Simulation summary

r2SCAN+rVV10 run on Hg3I (I4/mmm) finished: width of the hyperbolic range of photon energy = 0.34 eV, chroma C* = 2, lightness L* = 72, redness a* = 2, yellowness b* = 1, least plasma energy over polarisations = 0.71 eV
r²SCAN run on Li2Mg2AgGa5 (P42/m) finished: width of the hyperbolic range of photon energy = 0.00 eV, chroma C* = 0.00, lightness L* = 92, redness a* = 0.00, yellowness b* = 0.00, least plasma energy over polarisations = 6.22 eV
r²SCAN run on CoGaTh (P-62m) finished: width of the hyperbolic range of photon energy = 0.00 eV, chroma C* = 2, lightness L* = 79, redness a* = 2, yellowness b* = -1, least plasma energy over polarisations = 2.74 eV
r²SCAN run on ordered Sr0.5Ca3.5Pd (P4mm) finished: width of the hyperbolic range of photon energy = 0.00 eV, chroma C* = 13, lightness L* = 88, redness a* = -3, yellowness b* = 13, least plasma energy over polarisations = 2.74 eV
r²SCAN run on GeLiTl (F-43m) finished: width of the hyperbolic range of photon energy = 0.00 eV, chroma C* = 3, lightness L* = 73, redness a* = 1, yellowness b* = -3, least plasma energy over polarisations = 2.83 eV
r²SCAN run on AuSnSb (P63/mmc) finished: width of the hyperbolic range of photon energy = 0.00 eV, chroma C* = 1, lightness L* = 92, redness a* = 0.00, yellowness b* = -1, least plasma energy over polarisations = 5.44 eV
r²SCAN run on Ni4Ga3Si (R3) finished: width of the hyperbolic range of photon energy = 0.00 eV, chroma C* = 4, lightness L* = 78, redness a* = 0.00, yellowness b* = 4, least plasma energy over polarisations = 4.15 eV
r²SCAN run on Au2Ca (P6/mmm) finished: width of the hyperbolic range of photon energy = 0.48 eV, chroma C* = 14, lightness L* = 79, redness a* = -10, yellowness b* = 10, least plasma energy over polarisations = 4.82 eV
r²SCAN run on tetragonal BCr finished: width of the hyperbolic range of photon energy = 0.00 eV, chroma C* = 7, lightness L* = 77, redness a* = 3, yellowness b* = 7, least plasma energy over polarisations = 3.21 eV
r²SCAN run on AgGeSc (P-62m) finished: width of the hyperbolic range of photon energy = 0.00 eV, chroma C* = 1, lightness L* = 76, redness a* = -1, yellowness b* = 0.00, share of sunlight that a flat surface absorbs = 49 %
r²SCAN run on In2Li2Zn (P4/m) finished: width of the hyperbolic range of photon energy = 0.00 eV, chroma C* = 0.00, lightness L* = 93, redness a* = 0.00, yellowness b* = 0.00, least plasma energy over polarisations = 6.91 eV
r²SCAN run on CdLiMg (Pnma) finished: width of the hyperbolic range of photon energy = 0.00 eV, chroma C* = 8, lightness L* = 86, redness a* = -6, yellowness b* = -6, least plasma energy over polarisations = 5.64 eV
r²SCAN run on Al3GeNi (R-3m) finished: width of the hyperbolic range of photon energy = 0.00 eV, chroma C* = 21, lightness L* = 89, redness a* = -3, yellowness b* = 21, least plasma energy over polarisations = 7.42 eV
r²SCAN run on CIn7Nb2 (R-3m) finished: width of the hyperbolic range of photon energy = 0.00 eV, chroma C* = 0.00, lightness L* = 92, redness a* = 0.00, yellowness b* = 0.00, least plasma energy over polarisations = 3.60 eV
r²SCAN run on Pd2Tl (P63/mmc) finished: width of the hyperbolic range of photon energy = 0.00 eV, chroma C* = 7, lightness L* = 80, redness a* = -1, yellowness b* = 7, least plasma energy over polarisations = 3.78 eV
r²SCAN run on Nb2C (P-3m1) finished: width of the hyperbolic range of photon energy = 0.00 eV, chroma C* = 2, lightness L* = 77, redness a* = 0.00, yellowness b* = 2, least plasma energy over polarisations = 3.09 eV